Simulation summary

| formula | space group | functional | mean distance d_avg of the 3 nearest atoms from the Br site [Å] |
|---|---|---|---|
| CuInBr4 | P2/m | PBE+D3(BJ) | 2.698 |